First-principles data

With HSE12s, we obtain for Zr2SnS5Se in P3m1 (at 2 GPa) a calculated bandgap of 1.10 eV. With hybrid DFT (HSE06), we obtain for HfZr2O6 in Cm a calculated bandgap of 5.58 eV. With hybrid DFT (HSE06), we obtain for ScGaAl3As5 in Imm2 a calculated bandgap of 1.86 eV. With WC, we obtain for BaMgTe2 in P4/mmm a calculated bandgap of 0.00 eV. Calculations on Co2RhNi3Sc6 in Immm with DFT (LDA) yield a calculated bandgap of 0.00 eV. Calculations on InGa3Te3S in P3m1 with HSE06+D3 yield a calculated bandgap of 1.31 eV. With vdW-DF-C09, we obtain for AlNiPt2 in P4/mmm a calculated bandgap of 0.00 eV. With hybrid DFT (HSE06), we obtain for LaIrIn5 in P4/mmm a calculated bandgap of 0.00 eV. With hybrid DFT (HSE06), we obtain for NaSrTlCl6 in P312 a calculated bandgap of 3.41 eV. With HSE12s, we obtain for V3Cr2W7 in Immm (+3.6% biaxial strain in the (100) plane, other dimensions held) a calculated bandgap of 0.00 eV. Calculations on Sc6OsRu3Au2 in I4mm with r2SCAN+SOC yield a calculated bandgap of 0.00 eV. Calculations on BaPt4Mg in F-43m with HSE12s+SOC yield a calculated bandgap of 0.00 eV.